Calculated properties

At the r2SCAN+rVV10 level, O4SnTi in Cmmm, no. 65 shows a largest principal effective mass of holes of 2.08 m_0, a splitting between the top two valence bands at the VBM of 0.70 eV, a smallest splitting between the lowest and next conduction bands near the conduction band minimum of 1.02 eV and a closest approach in energy of the top valence band to the next lower band around the VBM of 0.54 eV. According to r2SCAN+rVV10, Cd2F6Hg in P-3m1, no. 164 (remark: or more) has a largest principal effective mass of holes of 50 m_0. According to r2SCAN+rVV10, BiCl6Li2Na in R-3, no. 148 has a largest principal effective mass of holes of 7.06 m_0, a splitting between the top two valence bands at the VBM of 0.54 eV, a smallest splitting between the lowest and next conduction bands near the conduction band minimum of 0.00 eV and a closest approach in energy of the top valence band to the next lower band around the VBM of 0.43 eV. At the r2SCAN level, wolframite-type magnesium tungstate shows a largest principal effective mass of holes of 4.85 m_0, a splitting between the top two valence bands at the VBM of 0.21 eV, a smallest splitting between the lowest and next conduction bands near the conduction band minimum of 0.31 eV and a closest approach in energy of the top valence band to the next lower band around the VBM of 0.00 eV.